Simulation summary

Ba2 F2 Fe2 O1 S2 (I4/mmm) / DFT (r2SCAN) / net magnetic moment μ: 0.0 μB/atom